Within DD-PBE0 on HSE06 geometries, an Ir-for-Ti substitution in rutile TiO2 (charge +3, spin 1, about D2h symmetry, nucleus: Ti with 6 O at 1.91 to 2.09 Å, 3.65 Å from the atom with the most spin, mean of 4 alike) (remark: not checked against measurements; the ground state is unsure) is found to have a ⁴⁷Ti QCC of -22.3 MHz.
A defect pair of a Ti-for-Zr substitution and a Si-for-Zr substitution in baddeleyite (ZrO2) (charge +1, spin 1/2, about C1 symmetry, nucleus: Ti with 6 O at 1.81 to 2.29 Å, part of the defect, 4.85 Å from the atom with the most spin) was studied in DD-PBE0 on HSE06 geometries (remark: not checked against measurements; a lower, rearranged state exists), where its ⁴⁷Ti QCC equals 33.7 MHz.
A defect pair of a Ti-for-Hf substitution and a Lu-for-Hf substitution in m-HfO2 (charge +2, spin 3/2, about C1 symmetry, nucleus: Ti with 7 O at 1.83 to 2.21 Å, part of the defect, 2.12 Å from the atom with the most spin) was studied in r2SCAN on HSE06 geometries (remark: not checked against measurements), where its ⁴⁷Ti QCC equals -33.8 MHz.